DFT results

Formula	Space group	System	Theory	Calculated HOMO-LUMO gap [eV]
Al$_2$NP	#31	neutral interstitial N, 32-atom cell	LDA	0.000